Computed values

| Formula | Symmetry | Case | Theory | Theoretical band gap [eV] |
|---|---|---|---|---|
| AuSn2Sb | R3m | (11-20) surface, 4.1 Å film | HSEsol | 0.00 |
| As4Fe | C2/m | - | r2SCAN+rVV10 | 0.19 |
| AlCl4F4Rb2Sc | I4/mmm | - | HSE03 | 5.78 |
| cesium dibromoiodide | R-3m | - | HSE12 | 3.38 |
| CdLaPd | P-62m | (10-10) surface plane, 13.2 Å thick film | HSE06 | 0.00 |
| Br5NiRb2 | I4mm | (100) surface plane, 14.9 Å thick film | HSE06 | 1.09 |
| As2CsNa4Rb | Pmm2 | - | M06-SX | 0.42 |
| GeRhTe3 | R-3 | sheet, 1 layer | HSE06+D3 | 1.04 |